{"compound": "Ge2Te5", "space_group": "#12", "system": "applied [100]–[010] shear of +3.6%", "method": "optPBE-vdW", "E_strain [meV atom⁻¹]": 1.824, "σ_shear [GPa]": 0.478}
{"compound": "In3AlNAs3", "space_group": "#156", "system": "+2.4% isotropic strain within the (0001) plane", "method": "DFT (r2SCAN)", "E_strain [meV atom⁻¹]": 11.23, "mean in-plane stress σ∥ (positive = tensile) [GPa]": 3.055}
{"compound": "davemaoite (CaSiO3)", "space_group": "#221", "system": "-2.25% isotropic strain within the (001) plane", "method": "SevenNet-0 (machine-learned potential)", "E_strain [meV atom⁻¹]": 9.525, "mean in-plane stress σ∥ (positive = tensile) [GPa]": -7.344}
{"compound": "C5H9NO6S", "space_group": "#2", "system": "under uniaxial strain of -1.5% in the [001] direction", "method": "rVV10", "E_strain [meV atom⁻¹]": 0.187, "σ (uniaxial, tension positive) [GPa]": -0.416}
{"compound": "Bi2Sb4SeTe8", "space_group": "#156", "system": "applied [1-100]–[11-20] shear of +4.5%", "method": "r2SCAN+D3(BJ)", "E_strain [meV atom⁻¹]": 5.618, "σ_shear [GPa]": 1.217}
{"compound": "C18H12N4", "space_group": "#2", "system": "+3% (001) biaxial strain, out-of-plane dimension fixed", "method": "rVV10", "E_strain [meV atom⁻¹]": 1.566, "mean in-plane stress σ∥ (positive = tensile) [GPa]": 0.685}
{"compound": "BC8 Si", "system": "under uniaxial strain of +3% in the [110] direction", "method": "DFT (LDA)", "E_strain [meV atom⁻¹]": 7.708, "σ (uniaxial, tension positive) [GPa]": 4.539}
{"compound": "Cu3AgGa2Al2Te8", "space_group": "C2", "system": "+1.6% biaxial strain in the (001) plane, other dimensions held", "method": "DFT-PBEsol", "E_strain [meV atom⁻¹]": 5.331, "mean in-plane stress σ∥ (positive = tensile) [GPa]": 1.911}